According to r2SCAN+rVV10, the band of the rock of CH3 bonded to C (mixed with the C-C stretch of CH2 bonded to C and Si; wag of CH2 bonded to C and Si; one mode per cell) at the reacting site after the step O-H* + O-Si(nPr)Cl2* → (O)2Si(nPr)Cl* + HCl (earlier: Si(nPr)Cl3 binds at O-H and loses Cl as HCl) on amorphous SiO₂ with 4.1 OH/nm² (computational cell 1.5 nm² in area) (remark: such values missed their lab check in r2SCAN+rVV10; one small patch, and a learned potential made the glass; the product may have lower forms) has a band position (harmonic approximation) of 1078 cm⁻¹.